Simulation summary

Within r2SCAN, the (001) FeNi3P2 surface (C2/c, no. 15) (10.3 Å film) (remark: doubtful) is found to have an electronic density of states near the Fermi level (within about 0.2 eV) of 0.475 states/eV per atom, a spin polarisation near the Fermi level of -5.28 % and a highest spin moment of any atom of 2.717 Bohr magnetons.

Within r2SCAN, the (101) surface of TaAl (I41/amd) (10.7 Å film) is found to have an electronic density of states near the Fermi level (within about 0.2 eV) of 0.615 states/eV per atom.

LaPdGa2Si (Imm2, no. 44) was studied in PBEsol, where its electronic density of states near the Fermi level (within about 0.2 eV) equals 0.253 states/eV per atom, its G_Hill equals 47.94 GPa, its Young's modulus E in the Hill approximation equals 125.0 GPa, its Poisson's ratio (Voigt–Reuss–Hill average) equals 0.303, its polycrystalline P-wave velocity equals 4.785 km/s and its polycrystalline transverse sound velocity equals 2.542 km/s.

Within LDA, Y2CuAs2 (P63/mmc, no. 194) (remark: doubtful) is found to have an electronic density of states near the Fermi level (within about 0.2 eV) of 0.349 states/eV per atom.

The (111) surface of YbPt3 (Pm-3m) (7.0 Å film) was studied in PBEsol (remark: doubtful), where its electronic density of states near the Fermi level (within about 0.2 eV) equals 4.360 states/eV per atom.

YNbSi (I4/mmm) was studied in BEEF-vdW, where its electronic density of states near the Fermi level (within about 0.2 eV) equals 1.130 states/eV per atom.

Within MS1, the (110) ScZrPtPd surface (F-43m, no. 216) (4.6 Å film) is found to have an electronic density of states near the Fermi level (within about 0.2 eV) of 0.810 states/eV per atom.

A (100) film of Ti2Pt (about 8 Å thick) was studied in r2SCAN, where its electronic density of states near the Fermi level (within about 0.2 eV) equals 1.035 states/eV per atom.

the (001) La2AsSe surface (I41/amd, no. 141) (12.1 Å film) was studied in r2SCAN, where its electronic density of states near the Fermi level (within about 0.2 eV) equals 0.403 states/eV per atom.

the (010) In2AlSb3 surface (Cmc21, no. 36) (9.1 Å film) was studied in LDA (remark: doubtful), where its electronic density of states near the Fermi level (within about 0.2 eV) equals 0.418 states/eV per atom.

The (110) surface of Gd2AgZn (P4/mmm) (7.6 Å film) was studied in PBEsol+U+SOC, where its electronic density of states near the Fermi level (within about 0.2 eV) equals 1.022 states/eV per atom, its highest spin moment of any atom equals 7.034 Bohr magnetons and its maximum absolute site-resolved orbital moment m_orb equals 0.011 Bohr magnetons.

Within r2SCAN+rVV10, HfMn2P2 (I4/mmm) is found to have an electronic density of states near the Fermi level (within about 0.2 eV) of 0.647 states/eV per atom.